Computed values

* gaseous SeClBr: PBE0-D3(BJ) distance from the central Se to the ligand Cl atom 2.148 angstrom, distance from the central Se to the ligand Br atom 2.297 angstrom, intrinsic atomic orbital (IAO) charge of the central Se atom 0.30 e, QTAIM charge on the central Se 0.51 e